Simulation summary

Task: estimate the AM05 result for a Tl_{Al} center in AlCo₂Si₂ (P3̄m1, no. 164) (1-in-6 replacement).
Answer: density of states within about 0.4 eV of the Fermi level 0.344 states/eV per atom

Task: estimate the r2SCAN result for the (010) face of Zn₃Be₂SSe₄ (Cm, no. 8) (5.7 Å slab).
Answer: surface energy 0.47 J/m2

Task: estimate the r2SCAN result for the (110) face of Ni₄PtCo₄ (I4/mmm, no. 139) (10.6 Å slab) (remark: doubtful: the run may have ended in a false, metastable or unconverged electronic or spin state).
Answer: work function 4.79 eV

Task: estimate the OFR2 result for a Mo_{W} center (next to 6 Si, 2 Ti and 4 W) in V₃Ti₃W₂Si₈ (Pmm2, no. 25) (1-in-4 replacement).
Answer: density of states within about 0.4 eV of the Fermi level 0.576 states/eV per atom

Q: What does r²SCAN+D3(BJ) give for an ultrathin sheet of AlGaSeS (P3̄m1, no. 164) (number of layers: 2)?
A: The cleavage energy is 0.27 J/m2.

Task: estimate the PBEsol result for a neutral V_{Zr} center (site 3 of 3) in Zr₂S₃ (C2/m, no. 12) (30-site supercell, μ_S at the S-rich limit).
Answer: formation energy -0.95 eV

Q: What does HSE12s give for a Ga_{Si} center (3-fold site) in NiRhScSi₃ (C2/m, no. 12) (1-in-24 replacement)?
A: The density of states within about 0.4 eV of the Fermi level is 0.283 states/eV per atom.

Task: estimate the PBEsol result for a S_{As} center in Al₃CuAs₂Se₂ (P4̄m2, no. 115) (1-in-8 replacement) (remark: doubtful).
Answer: net spin moment of the cell 0.323 μB and largest spin moment on one atom 0.010 μB